Tl3BS3 (space group P21/m), Al substituting for B, 1 in 4 / LDA (remark: doubtful: it includes the strain energy of another functional's geometry) / substitution energy E_sub -0.72 eV
InAgAu2Y3Mg2 (space group #8), Au-site Pd, 1 in 6 / r²SCAN+SOC (remark: doubtful: it includes the strain energy of another functional's geometry) / substitution energy E_sub 0.28 eV
Mo2NbS2Se4 (space group #8), 2D sheet, 1 layer / rVV10 / WF 5.61 eV
ordered HfCuSn0.5Si0.5As0.25P0.75 (space group #42) / SevenNet-0 (machine-learned potential) / ΔHf -0.50 eV/atom
Pt5Ni (space group P-62m), (10-10) surface, 8.1 Å film / MEAM (force field) / surface formation energy 2.23 J m-2
Sc2SiTe (space group R-3m), (10-10) surface, 6.8 Å film / LDA (remark: doubtful: it includes the strain energy of another functional's geometry) / surface formation energy 1.04 J m-2
PdFr2Se2 (space group #71), Se-site Cl, 1 in 14 / PBEsol / net magnetic moment of the simulation cell (spin only) 0.994 Bohr magnetons / largest local magnetic moment (spin contribution) 0.206 Bohr magnetons
Cd4HfSn3O12 (space group P-1) / PBEsol / mean atomic volume 12.2 A^3/atom
Ga3Rh2Ru (space group #164) / PBEsol / elastic constant C33 349.1 GPa / elastic constant C44 98.07 GPa / Poisson's ratio (Hill) 0.306
AlAg6(001) surface (space group #139), 13.5 Å film / PET-MAD-S 1.6 (machine-learned potential) / surface formation energy 1.04 J m-2
Cu3Pd3Pt (space group #148), neutral Pd monovacancy, 28-atom cell, from the pure elements / MACE-MPA-0 (machine-learned potential) / defect formation energy 1.31 eV
Ga3In3S2Te4 (space group #8), 2D sheet, 3 layers / MS-PBEl / theoretical Eg 1.27 eV